Computed values

PBE run on Ba2LuBiO6 [C2/m] finished: density ρ = 7.87 g/cm^3, decomposition energy (negative if stable) = -80 meV per atom, atomisation energy per atom = 5.33 eV atom⁻¹
PBE run on Ga2AlS3Cl3 [P1] finished: ΔEf = -1.04 eV atom⁻¹
r2SCAN run on zincblende CoN finished: density ρ = 6.30 g/cm^3, decomposition energy (negative if stable) = 119 meV per atom, atomisation energy per atom = 4.65 eV atom⁻¹, DOS at EF = 0.47 per eV per atom
r2SCAN run on LaCuW2O8 [P-1] finished: density ρ = 6.93 g/cm^3, decomposition energy (negative if stable) = 23 meV per atom, atomisation energy per atom = 6.31 eV atom⁻¹
r2SCAN run on LiSnMoF6 [Cm] finished: maximum local moment m_max = 1.64 μ_B, net magnetization = 0.00 T, E(lowest non-FM order) − E(FM) = -1 meV per magnetic atom
HSE06 run on Rb2TiH6 [Fm-3m] finished: calculated minimum direct band gap = 3.61 eV
r2SCAN run on BaAlO(BO3) [P212121] finished: density ρ = 3.86 g/cm^3, decomposition energy (negative if stable) = 20 meV per atom, atomisation energy per atom = 6.41 eV atom⁻¹
r2SCAN run on Gd2MnTe4 [Fd-3m] finished: V/N = 35.1 Å³/atom